Computed values

Task: estimate the r2SCAN+D3(BJ) result for a sheet of In2Sb4Te9 (Cm) (1 layer).
Answer: cleaving energy 0.34 J m-2

Task: estimate the PBEsol result for the (010) Rh6 Sc1 Zr5 surface (Cmmm, No. 65) (6.9 Å thick).
Answer: DOS within ~0.2 eV of EF 0.677 states/eV per atom

Task: estimate the PET-OMat-S (machine-learned potential) result for an antimony-on-zirconium substitution in dizirconium silicide (I4/mcm, No. 140) (site fraction 1/16).
Answer: ΔE_sub 1.30 eV

Task: estimate the r2SCAN+rVV10 result for Zr2S3Te (C2/m).
Answer: calculated gap between the highest occupied and lowest unoccupied levels 0.133 eV